[HISS] ZrTiV2N4 (R3m), Ni substituting for V (site 1 of 4), 25% Ni (remark: doubtful: the cells may be in different spin or electronic states, so their differences needn't come from the stated change): total spin magnetic moment of the cell = 6.5 Bohr magnetons
[B1WC] trigonal Cu2Mg2Ca3P4 (P-3m1, #164), neutral point defect v_P (7-fold site), 33-atom cell: calculated widest DOS gap near the Fermi level E_F = 0.536 eV, calculated energy of the lowest unoccupied state relative to the highest occupied state = 0.000 eV
[HSE] tetragonal RhMn3La2P4 (P-4m2, #115), point defect Cu_Mn (site 3 of 3), 1 in 9 (remark: doubtful: the cells may be in different spin or electronic states, so their differences needn't come from the stated change): DOS within ~0.4 eV of E_F = 0.340 states/eV per atom, total spin magnetic moment of the cell = 34.81 Bohr magnetons
[HSE] TaNb3AsP3 (Cm), neutral As-on-P antisite (site 6 of 6), 32-atom cell: DOS within ~0.4 eV of E_F = 0.144 states/eV per atom
[DFT-LDA] triclinic K2N2O5 (P1, #1), neutral point defect v_K (6-fold site), 54-atom cell, from the pure elements (remark: doubtful: it includes the strain energy of another functional's geometry): energy of formation = 4.38 eV
[MACE-MPA-0 (machine-learned potential)] trigonal Mg2K2Si2O7(10-10) surface (P-31m, #162), 8.8 Å film: surface energy γ = 0.62 J/m²
[optB86b-vdW] orthorhombic ZnSiO3 (Ibam, #72), point defect Sb_Si, 1 in 12: total spin magnetic moment of the cell = 1 Bohr magnetons, largest single-site spin moment (m_max) = 0.199 Bohr magnetons
[HSE] monoclinic Mg2Si3O8(110) surface (C2/m, #12), 14.2 Å film: average distance from each atom to its closest neighbor = 1.748 Å, film thickness t from the outermost nuclear positions = 13.85 Å, smallest interatomic separation = 1.563 Å
[rev-vdW-DF2] trigonal Hf2TiS6 (P-31m, #162), sheet, 1 layer: calculated lowest direct bandgap = 1.082 eV
[r²SCAN] tetragonal PtRh2Nb (P4/mmm, #123), point defect Ta_Nb, 1 in 8: DOS within ~0.4 eV of E_F = 0.554 states/eV per atom
[GGA-PBEsol] cubic TiNaCs2Br6 (Fm-3m, #225): magnetic moment = 0.10 μ_B/atom
[optPBE-vdW] tetragonal BiIrBa2N (P4/mmm, #123), point defect Pt_Ir, 1 in 6: DOS within ~0.4 eV of E_F = 0.411 states/eV per atom